| crystal | method | Hill shear modulus [GPa] | isotropic Young's modulus in the Voigt–Reuss–Hill (VRH) scheme [GPa] | second-order elastic constant C11 [GPa] | second-order elastic constant C12 [GPa] | second-order elastic constant C13 [GPa] | second-order elastic constant C33 [GPa] |
|---|---|---|---|---|---|---|---|
| C14 ScOs2 | PET-OMAD-S (machine-learned potential) | 66.72 | 183.1 | 342.6 | 191.2 | 191.2 | 313.6 |